Calculated properties

Formula, Case, Theory, Remark, Bond length O-O [Å], Shortest bond length O-Pd (to the surface) [Å], Longest bond length O-Pd (to the surface) [Å], Height above the adsorbate-free surface's top heavy atom [Å]
adsorbate-free Pd (111) facet, "O atom (in O2; bonded to O, and to 2 Pd of the surface) of reacted O3 (split into O2 (on Pd) and O (on Pd)), adsorbed at a surface density of 0.95 × 10¹⁴ per cm²", r²SCAN+rVV10, other products may be lower, 1.35, 2.11, 2.15, 1.6